Computed values

amorphous multicomponent oxide with In, Ga and Zn cations in a mole ratio of 1:2:1, O atom (bonded to 1 In and 2 Ga at 1.81 to 2.13 Å), melt-quench model no. 5, without defects / r2SCAN with semicore states (remark: such values missed their lab check; a learned potential made the glass) / ¹⁷O QCC (C_Q) 4.25 MHz
In-Ga-O in the amorphous phase (In:Ga at. ratio 1:5), O atom (bonded to 2 Ga; 2.85 Å from the defect) at an O vacancy holding one H (charge -1; as H on metal; the missing O was bonded to 3 Ga; nearest metals Ga at 1.8 Å, Ga at 1.8 Å, Ga at 2.0 Å, Ga at 3.3 Å and Ga at 3.6 Å) / LAK on r2SCAN geometries (remark: such values missed their lab check; a learned potential made the glass; metals trap two of the electrons, and in HSE06 such forms are almost never as stable as charge +1) / ¹⁷O QCC (C_Q) -6.54 MHz
amorphous multicomponent oxide with In, Ga and Zn cations in a mole ratio of 1:3:2, O atom (bonded to 1 In, 1 Ga and 2 Zn; 3.69 Å from the defect) at an O vacancy (charge +2; the missing O was bonded to 2 In, 1 Ga and 1 Zn; nearest metals Zn at 2.2 Å, In at 2.3 Å, In at 2.3 Å, Ga at 2.9 Å and Ga at 3.2 Å) / DFT-r2SCAN (remark: such values missed their lab check; a learned potential made the glass) / ¹⁷O QCC (C_Q) 3.21 MHz / electric field gradient asymmetry parameter 0.41
In-Zn-O in the amorphous phase (In:Zn at. ratio 1:2), O atom (bonded to 2 In and 2 Zn; 3.75 Å from the defect) at interstitial H (charge -1; as a hydroxyl; nearest metals Zn at 2.4 Å, Zn at 2.4 Å, In at 2.6 Å, In at 2.7 Å and Zn at 2.7 Å) / DFT-r2SCAN (remark: such values missed their lab check; a learned potential made the glass; it may ionize in a larger cell; metals trap two of the electrons, and in HSE06 such forms are almost never as stable as charge +1; includes a lasting rearrangement of the glass) / ¹⁷O QCC (C_Q) -1.52 MHz / electric field gradient asymmetry parameter 0.61